First-principles data

In2Te3, sheet / DFT-LDA / vacuum work function 5.5 eV
Bi2 Ge1 Se1 Te3, freestanding sheet, double layer, interlayer rotation 180°, Te at the Bi top site / DFT (PBEsol) (remark: doubtful) / vacuum work function 4.2 eV
S1 Se1 Ti1, freestanding sheet, bilayer, parallel stacking, Se over Ti / DFT-LDA (remark: doubtful) / vacuum work function 5.7 eV
Mn1 S2, freestanding sheet / PBE+D3(BJ) (remark: not the ground state) / vacuum work function 5.7 eV
CoTe2, sheet, two layers, parallel, Te over Co / DFT-LDA / vacuum work function 5.0 eV
Ge1 Sb2 Se4, freestanding sheet, 2L, θ = 0°, Se aligned over a deeper Se atom / DFT (PBE) (remark: doubtful) / vacuum work function 5.6 eV
S2 Ta1, freestanding sheet, double layer, interlayer rotation 180°, S at the Ta top site / PBE+D3(BJ) / vacuum work function 5.9 eV
Nb1 S2, freestanding sheet, bilayer, one layer rotated by 180°, S at the hollow site / DFT-LDA / vacuum work function 6.4 eV